Calculated properties

Formula & Case & Method & Remark & Result \\
\hline
bare Cu(111) facet & reaction SiMe3(NMe2) → SiMe3* + NMe2* (dissociative adsorption), in-plane supercell area 0.88 nm² & rev-vdW-DF2//r2SCAN+rVV10 & r2SCAN+rVV10 missed its lab check on barriers & energy barrier measured from the adsorbed state 1.83 eV; E$_{TS}$ − E(separated reactants) 1.17 eV; E$_{a}$,rev 1.20 eV; overall barrier height, largest energy difference between any state and a later, higher one 1.83 eV \\
germanium (100)-(2×1) surface, dimer dangling bonds each saturated by one H & reaction Ge-H* + SiCl4 → Ge-SiCl3* + HCl (ligand exchange on a hydrogen-ended surface), in-plane supercell area 1.28 nm² & r2SCAN+rVV10 & not checked against measurements & energy barrier measured from the adsorbed state 1.80 eV; E$_{TS}$ − E(separated reactants) 1.47 eV; E$_{b}$,rev referenced to the adsorbed products 1.36 eV; effective energy barrier including the desorption step (largest climb from any state to any later state) 1.80 eV \\